Simulation summary

Task: estimate the SevenNet-l3i5 (machine-learned potential) result for a two-dimensional (2D) nanosheet of Ta3SeS5 (remark: doubtful: the cell and its end members may not have kept one structure).
Answer: mixing enthalpy ΔH_mix with respect to TaS2 and TaSe2 in the same 2D structure -1.693 meV/atom

Q: What does MS2 give for CuH2 [P42/mnm]?
A: The D(E) averaged from about 0.2 eV below to about 0.2 eV above E_F is 0.168 states/eV per atom.

Task: estimate the LDA result for the (001) surface of MnP-type NiSi [Pnma] (5.6 Å film).
Answer: electron work function 4.4 eV
In experiments on NiSi (Pnma), the work function is 4.82 eV.

Task: estimate the SevenNet-0 (machine-learned potential) result for Pb3Cd3SeS2Te3 [Cm].
Answer: transverse acoustic velocity v_T in polycrystalline form 1.409 km/s and θ_D^el 155.3 K

Q: What does PBE+D3 give for a two-dimensional (2D) nanosheet of ε-InSe (3 layers)?
A: The VBM depth below vacuum is 5.5 eV.

Q: What does r²SCAN give for a (001) film of Fe2Ni3 (about 13 Å thick ({110} on the underlying cubic axes), with Pt for the outermost Ni)?
A: The electron work function is 4.8 eV.

Task: estimate the PBEsol result for the wurtzite SnC (10-10) surface [P63mc] (15.4 Å film, hydrogen-capped).
Answer: VBM depth below vacuum 4.4 eV

Q: What does PBE+U give for the CoF3 (10-10) surface [R-3c] (4.4 Å film) (remark: not the ground state)?
A: The VBM depth below vacuum is 9.0 eV.

Q: What does rev-vdW-DF2 give for SnZnSe2 [R3m] (remark: doubtful)?
A: The electron band mass is 0.32 m₀.

Q: What does PBE give for the AgLiS (100) surface [Cmcm] (9.0 Å film) (remark: doubtful: it includes the strain energy of another functional's geometry)?
A: The surface energy σ is 0.3 J m⁻².

Task: estimate the PW91 result for the CdHgSTe (11-20) surface [P3m1] (6.5 Å film) (remark: doubtful: it includes the strain energy of another functional's geometry).
Answer: surface energy σ 0.1 J m⁻²

Task: estimate the revTPSS result for Sb_{As} in omeiite (OsAs2) [Pnnm] (1 in 16) (remark: doubtful: it includes the strain energy of another functional's geometry).
Answer: substitution energy 0.5 eV

Q: What does PBE give for the (010) surface of Al2PAs [Cm] (9.9 Å film)?
A: The surface energy σ is 0.8 J m⁻².

Task: estimate the PBE+D3 result for a two-dimensional (2D) nanosheet of In2Sb2Se3Te3 [Cm] (1 layer) (remark: doubtful).
Answer: electron affinity χ 4.9 eV

Q: What does PBE0@PBE give for the BeCdSSe (11-20) surface [R3m] (5.8 Å film)?
A: The calculated bandgap energy is 3.9 eV.

Task: estimate the PBEsol result for In6AlGaN8 [Cm].
Answer: mean atomic volume 14 Å³ per atom

Task: estimate the PBEsol result for the (0001) surface of Pt2Bi3Sb [R-3] (7.9 Å film).
Answer: electron work function 4.1 eV

Task: estimate the HSE06 result for the (010) surface of Ga3PAsSb [Imm2] (8.1 Å film).
Answer: calculated direct band gap 1.374 eV

Task: estimate the PBEsol result for Ge2TeS [P4/mmm].
Answer: mass density 5.603 g cm⁻³, ⟨d_NN⟩ 2.826 Å, avg. distance from S to its 6 NNs 2.827 Å and avg. distance from Te to its 6 NNs 2.827 Å

Task: estimate the PBEsol result for a neutral Ag vacancy in Cs2AgAlCl6 [Fm-3m] (40-atom cell) (remark: doubtful).
Answer: total magnetic moment per cell 0.447 μ_B and maximum spin magnetic moment on a single atom 0.062 μ_B

Task: estimate the optB88-vdW result for Ta2WMoSi8 [Cmm2].
Answer: E_f -0.2 eV/atom

Q: What does PBEsol give for the (010) surface of In2Ga3P2As3 [Imm2] (4.1 Å film)?
A: The calculated direct band gap is 1.131 eV.

Task: estimate the SCAN result for C substituting for N (3-fold site) in Y2Nb2N4SeS [P-6m2] (25% C).
Answer: total magnetic moment per cell 1 μ_B and maximum spin magnetic moment on a single atom 0.198 μ_B

Q: What does rigid-ion Morse (force field) give for the tetragonal GeO2 (100) surface (4.4 Å film)?
A: The surface energy σ is 2.1 J m⁻².

Q: What does r2SCAN+D3(BJ) give for HfSnS3Se [P3m1]?
A: The lattice constant a is 3.671 Å and the lattice parameter c is 11.96 Å.

Q: What does PBEsol give for GeSi3O8 [Cmmm]?
A: The lattice constant a is 5.991 Å, the b lattice parameter is 6.038 Å and the lattice parameter c is 5.468 Å.

Q: What does PBE+D3(BJ) give for Al2SeS [R3m]?
A: The mean atomic volume is 23 Å³ per atom.

Task: estimate the PBEsol result for ordered In0.25Ga0.75Sb [P-43m].
Answer: mass density 5.598 g cm⁻³, ⟨d_NN⟩ 2.679 Å, lattice constant a 6.219 Å, avg. distance from In to its 4 NNs 2.781 Å and avg. distance from Ga to its 4 NNs 2.665 Å

Task: estimate the HSE06 result for HfTiO4 [Pc].
Answer: calculated direct band gap 5.116 eV

Q: What does r2SCAN+rVV10 give for the SnCSi (11-20) surface [P3m1] (3.6 Å film)?
A: The electron affinity χ is 4.0 eV.

Q: What does PBEsol give for the B27 TiSi (100) surface (6.5 Å film) (remark: doubtful: it includes the strain energy of another functional's geometry)?
A: The surface energy σ is 2.5 J m⁻².

Task: estimate the PBEsol result for the B31 RhGe (001) surface (6.5 Å film).
Answer: surface energy σ 1.8 J m⁻²